DFT results

Crystal & Symmetry & Method & Heat of formation [eV atom⁻¹] \\
\hline
MnTcO3 & R32, #155 & hybrid DFT (HSE06) & -1.71 \\
Rb4YCr2F12 & I4_1md, #109 & r2SCAN+U & -3.29 \\
Mg7Bi5 & R-3m & r2SCAN+rVV10 & -0.26 \\
sulvanite Cu3NbS4 & - & DFT (r2SCAN) & -0.71 \\
trirutile LiNiFeF6 & P4_2nm, #102 & DFT (PBE) & -2.21 \\
LiFeIn2O5 & P3m1, #156 & r2SCAN+U & -1.88 \\
Zn2GaPN4 & I-4, #82 & DFT (r2SCAN) & -0.59 \\
BaNi4S4 & Cmmm, #65 & DFT (r2SCAN) & -0.83 \\
Ag(BF4)F & I-4, #82 & DFT (r2SCAN) & -2.32 \\
Rb2ZrSe3 & Cmcm, #63 & DFT (PBE) & -1.37 \\
NaAl4As3Te2 & Amm2, #38 & HSEsol & -0.66 \\
Eu2NiBeSi2 & P-6m2, #187 & DFT (r2SCAN) & -0.50 \\